DFT results

Ba₂ZnSb₂ (space group #72)
functional: r²SCAN+rVV10
avg. on-site spring constant k of Ba: 55 N/m
avg. on-site spring constant k of Zn: 70 N/m
avg. on-site spring constant k of Sb: 74 N/m

BaSrMgP2 (space group Cmc21)
functional: r²SCAN+rVV10
avg. on-site spring constant k of Ba: 65 N/m
avg. on-site spring constant k of Sr: 88 N/m
avg. on-site spring constant k of Mg: 87 N/m
avg. on-site spring constant k of P: 92 N/m